The (10-10) surface of TiMn2O6 [P-31m] (12.4 Å film) was studied in HSE06 (remark: not the ground state), where its highest spin moment of any atom equals 2.700 Bohr magnetons.

Within r2SCAN+D3(BJ), NbSn3S8 [P3m1] is found to have an a-axis length of 3.593 Å and a cell length c of 23.86 Å.

CaNbPd6 [P4/mmm] was studied in r2SCAN (remark: doubtful), where its density of electronic states g(E) within roughly 0.4 eV on either side of the Fermi level equals 0.387 states/eV per atom.

A (11-20) slab of B5PAs3Sb [#160] (5.1 Å film) was studied in LDA (remark: doubtful: it includes the strain energy of another functional's geometry), where its surface energy per unit area equals 1.69 J/m^2.

S substituting for Sb in SrMn2Sb2 [P-3m1] (1 in 12) was studied in GAM, where its computed largest spacing between adjacent energy levels near the Fermi level equals 0.242 eV and its computed energy gap between occupied and unoccupied states equals 0.000 eV.

Within LDA, P_N in FePdNi2N [#123] (1 in 6) (remark: doubtful: it includes the strain energy of another functional's geometry) is found to have a ΔE_sub of 1.73 eV.

TaRhCuGa [#216] was studied in rMS-RPBEl (remark: doubtful: it includes the strain energy of another functional's geometry), where its ΔHf equals -0.36 eV per atom.

Within r2SCAN, O_i (q = 0) in La2YRh4Sb3 [#115] (30-atom cell) is found to have a maximum displacement of a host atom from its unrelaxed position of 0.135 Å.